Computed values

Q: What does r²SCAN give for FeNi2 (Immm, No. 71)?
A: The shear modulus is 85.5 GPa, the Young's modulus is 225 GPa, the Poisson ratio is 0.32, the density is 8.76 g/cm³, the hydrostatic bulk modulus is 202 GPa and the universal anisotropy index is 1.7.
When FeNi2 (awaruite, Pm-3m) is measured, the density is 8.1 g/cm³ (natural mineral, specific gravity, minor Co, S and SiO2).

Task: estimate the r²SCAN result for La2NiZn (P21/m, No. 11).
Answer: shear modulus 10.6 GPa, Young's modulus 29.2 GPa, Poisson ratio 0.37, density 6.57 g/cm³, hydrostatic bulk modulus 36.6 GPa and universal anisotropy index 1.6

Task: estimate the r2SCAN+rVV10 result for C22H28CoN2O10 (P-1, No. 2).
Answer: shear modulus 5.1 GPa, Young's modulus 13.7 GPa, Poisson ratio 0.34, density 1.56 g/cm³, hydrostatic bulk modulus 13.7 GPa and universal anisotropy index 3.0

Q: What does r²SCAN give for Sr2Ru2GeSi (P4mm)?
A: The shear modulus is 29.9 GPa, the Young's modulus is 70.0 GPa, the Poisson ratio is 0.17, the density is 5.66 g/cm³, the hydrostatic bulk modulus is 15.8 GPa and the universal anisotropy index is 7.9.

Task: estimate the r2SCAN+U result for Cu8Fe2O5(PO4)4 (C2, No. 5).
Answer: shear modulus 52.3 GPa, Young's modulus 135 GPa, Poisson ratio 0.29, density 4.33 g/cm³, hydrostatic bulk modulus 100 GPa and universal anisotropy index 0.31

Task: estimate the r²SCAN result for Sc5Ir4Pd (P4/mmm, No. 123).
Answer: shear modulus 73.2 GPa, Young's modulus 191 GPa, Poisson ratio 0.30, density 10.8 g/cm³, hydrostatic bulk modulus 163 GPa and universal anisotropy index 0.15

Q: What does r²SCAN give for CoNi9Ga2 (P4/mmm)?
A: The shear modulus is 98.7 GPa, the Young's modulus is 256 GPa, the Poisson ratio is 0.29, the density is 9.20 g/cm³, the hydrostatic bulk modulus is 208 GPa and the universal anisotropy index is 0.94.

Task: estimate the r2SCAN+rVV10 result for SrLa2SnO (P4/mmm).
Answer: shear modulus 38.4 GPa, Young's modulus 96.9 GPa, Poisson ratio 0.26, density 6.42 g/cm³, hydrostatic bulk modulus 67.3 GPa and universal anisotropy index 0.09

Q: What does r2SCAN+U give for Mn2HfWO8 (Cmmm, No. 65)?
A: The shear modulus is 81.0 GPa, the Young's modulus is 208 GPa, the Poisson ratio is 0.28, the density is 7.23 g/cm³, the hydrostatic bulk modulus is 140 GPa and the universal anisotropy index is 3.2.

Q: What does r²SCAN give for Zr3Ti2Pt3 (P63/mcm, No. 193)?
A: The shear modulus is 67.3 GPa, the Young's modulus is 177 GPa, the Poisson ratio is 0.32, the density is 10.8 g/cm³, the hydrostatic bulk modulus is 163 GPa and the universal anisotropy index is 0.12.

Task: estimate the r²SCAN result for ZrCu8In3 (R3m, No. 160).
Answer: shear modulus 53.4 GPa, Young's modulus 141 GPa, Poisson ratio 0.32, density 8.94 g/cm³, hydrostatic bulk modulus 129 GPa and universal anisotropy index 0.21

Q: What does r²SCAN give for W3Mo3B4 (Amm2)?
A: The shear modulus is 189 GPa, the Young's modulus is 477 GPa, the Poisson ratio is 0.26, the density is 12.8 g/cm³, the hydrostatic bulk modulus is 332 GPa and the universal anisotropy index is 0.08.

Q: What does r²SCAN give for MoPt6Ga (P4/mmm)?
A: The shear modulus is 85.0 GPa, the Young's modulus is 229 GPa, the Poisson ratio is 0.35, the density is 18.3 g/cm³, the hydrostatic bulk modulus is 253 GPa and the universal anisotropy index is 0.22.

Task: estimate the r²SCAN result for Cs3Re4O4(PO4)3 (P-43m, No. 215).
Answer: shear modulus 31.6 GPa, Young's modulus 81.7 GPa, Poisson ratio 0.29, density 5.44 g/cm³, hydrostatic bulk modulus 65.7 GPa and universal anisotropy index 3.1

Task: estimate the r²SCAN result for HfPt4Cu3 (I4/mmm, No. 139).
Answer: shear modulus 70.4 GPa, Young's modulus 190 GPa, Poisson ratio 0.35, density 16.5 g/cm³, hydrostatic bulk modulus 209 GPa and universal anisotropy index 0.83

Task: estimate the r²SCAN result for Ca2MgSe3 (Immm, No. 71).
Answer: shear modulus 36.7 GPa, Young's modulus 90.2 GPa, Poisson ratio 0.23, density 3.89 g/cm³, hydrostatic bulk modulus 55.4 GPa and universal anisotropy index 0.10

Task: estimate the r2SCAN+U result for Mg14NiCrO16 (Pmmm, No. 47).
Answer: shear modulus 124 GPa, Young's modulus 299 GPa, Poisson ratio 0.20, density 3.92 g/cm³, hydrostatic bulk modulus 168 GPa and universal anisotropy index 0.18

Task: estimate the r²SCAN result for Sc3Rh4Ga2 (P-3m1, No. 164).
Answer: shear modulus 64.3 GPa, Young's modulus 168 GPa, Poisson ratio 0.30, density 8.11 g/cm³, hydrostatic bulk modulus 142 GPa and universal anisotropy index 0.23

Q: What does r2SCAN+U give for Sr4MnTi3O12 (Im-3m, No. 229)?
A: The shear modulus is 124 GPa, the Young's modulus is 306 GPa, the Poisson ratio is 0.23, the density is 5.26 g/cm³, the hydrostatic bulk modulus is 189 GPa and the universal anisotropy index is 0.00.

Q: What does r2SCAN+rVV10 give for Sm3Au3Bi4 (I-43d, No. 220)?
A: The shear modulus is 40.5 GPa, the Young's modulus is 104 GPa, the Poisson ratio is 0.28, the density is 12 g/cm³, the hydrostatic bulk modulus is 80.4 GPa and the universal anisotropy index is 0.03.

Task: estimate the r²SCAN result for Y2IrPt3Ga4 (P-4m2, No. 115).
Answer: shear modulus 31.5 GPa, Young's modulus 88.1 GPa, Poisson ratio 0.40, density 11.3 g/cm³, hydrostatic bulk modulus 147 GPa and universal anisotropy index 1.4

Q: What does r²SCAN give for Ba2Ca6Rh (Fm-3m)?
A: The shear modulus is 7.6 GPa, the Young's modulus is 19.5 GPa, the Poisson ratio is 0.28, the density is 2.64 g/cm³, the hydrostatic bulk modulus is 14.7 GPa and the universal anisotropy index is 1.2.

Q: What does r2SCAN+rVV10 give for RbSnSe2S (P-1, No. 2)?
A: The shear modulus is 10.2 GPa, the Young's modulus is 26.3 GPa, the Poisson ratio is 0.29, the density is 4.35 g/cm³, the hydrostatic bulk modulus is 14.5 GPa and the universal anisotropy index is 5.5.

Task: estimate the r2SCAN+rVV10 result for BaIrB (P4/nmm).
Answer: shear modulus 27.4 GPa, Young's modulus 69.8 GPa, Poisson ratio 0.27, density 7.60 g/cm³, hydrostatic bulk modulus 40.1 GPa and universal anisotropy index 12